Computed values

compound  symmetry  system  theory  calculated band gap [eV]
monoclinic Mo1 Te6 V2  C2/m, #12  sheet, 1 layer  optB88-vdW  0.00